monoclinic TiZrN in C2/m by DFT (r2SCAN) => mean Bader charge (Zr) 0.91 e, mean Bader charge (Ti) 1.01 e, mean Bader charge (N) -1.92 e